Simulation summary

## InGaZnO4 (amorphous), O atom (neighbours Zn at 1.90 Å (which has 4 O), Zn at 2.01 Å (4 O), In at 2.09 Å (5 O), In at 2.12 Å (6 O); 3.67 Å from the defect) at an O vacancy holding one H (charge +1; as H on metal; the missing O was bonded to 2 Ga and 2 Zn; nearest metals Zn at 1.7 Å, Ga at 1.7 Å, Ga at 2.3 Å, Zn at 2.6 Å and Zn at 3.6 Å)
HSE06 ΔSCF on r2SCAN geometries results
remark: not checked against measurements; a learned potential made the glass; without the cell's charged background, about 0.2 eV higher per unit of positive charge
O 1s core-level shift (CLS) from the mean O binding energy in the pristine film: -0.26 eV